Calculations on Ca migration by the vacancy mechanism in Re (P63/mmc) (on Re's site, paired with a vacancy of Re) with PBEsol on r2SCAN geometries (remark: not checked against measurements; may not be converged with the cell's size) yield a solute-vacancy binding energy (positive if they attract) of 1.11 eV. With HSE06-D3(BJ)//r2SCAN+rVV10, we obtain for the reaction O-H* + WF6 → O-WF5* + HF (first ligand exchange) on trimethylsilylated α-cristobalite SiO2(101), with 2.4 OSiMe3 and 2.4 OH per nm² (computational cell spanning 1.63 nm^2) (remark: r2SCAN+rVV10 missed its lab check on barriers) an activation barrier (from the adsorbed state) of 1.13 eV, a transition-state energy (relative to the separated reactants) of 0.75 eV, a reverse barrier (from the adsorbed products) of 1.20 eV and an overall barrier (largest rise from any state to a later one, desorption included) of 1.13 eV. Calculations on the Mg–Si complex (Mg_Hf–Si_Hf) in ferroelectric orthorhombic HfO2 (charge -1, spin 1/2, about C1 symmetry, nucleus: O with 1 Si at 1.75 Å and 1 Hf at 2.44 Å, with the most spin) with HSE06 hybrid DFT (remark: this charge is never the stable one; the electron may be partly the host's own) yield a net p spin on the atom (in its PAW sphere) of 0.612 electrons. With HSE06//r2SCAN+rVV10, we obtain for the reaction NH2(surface) + 1/2 Cl2(g) → Cl(surface) + 1/2 N2(g) + H2(g) on β-Si3N4(10-10) with 4.5 NH2 and 4.5 NH per nm², after replacing 4.5 NH2 per nm² by Cl (in-plane supercell area: 1.32 nm2) (remark: not checked against measurements) a mean reaction energy (from zero up to this coverage) of -0.05 eV. Calculations on a Ga atom (bonded to 4 O; to 5 O without the defect; 2.53 Å from the defect) at an O vacancy (charge 0; the missing O was bonded to 2 Ga and 2 Zn; nearest metals Zn at 1.6 Å, Zn at 1.6 Å, Ga at 1.9 Å, Ga at 2.5 Å and Ga at 3.5 Å) in amorphous Ga-Zn oxide (Ga:Zn = 2:1) with HSE06 on r2SCAN geometries (remark: such values missed their lab check; a learned potential made the glass) yield a quadrupole coupling C_Q of ⁷¹Ga of 24.5 MHz. Calculations on wurtzite GaN with Be on 4.17% of the cation sites and Ti on 4.17% of the cation sites (stress-free, one quasi-random Ga44Be2Ti2N48 cell, uniform polarization reversal through the layered hexagonal structure) with HSE06 on r2SCAN+rVV10 geometries (remark: not checked against measurements) yield a switching barrier of 435.8 meV per formula unit. With r2SCAN+rVV10, we obtain for initially bare InP(110), after adsorbing 8.2 O per nm² (1.47 nm² cell) (remark: a rebuilt layer, which a real surface needn't reach) a number of broken back bonds in the cell of 14. With r2SCAN+rVV10, we obtain for one H2O molecule on free-standing monolayer h-BN with a four-atom hole (one N and its three neighbours) whose 6 rim atoms each carry one H (at the transition state for passing through) a harmonic wavenumber of the guest with the sheet held still (highest mode) of 3780 cm-1, a harmonic wavenumber of the guest with the sheet held still (2nd highest mode) of 3561 cm-1, a harmonic wavenumber of the guest with the sheet held still (3rd highest mode) of 1620 cm-1, a harmonic wavenumber of the guest with the sheet held still (4th highest mode) of 757 cm-1, a harmonic wavenumber of the guest with the sheet held still (5th highest mode) of 501 cm-1 and a harmonic wavenumber of the guest with the sheet held still (6th highest mode) of 386 cm-1.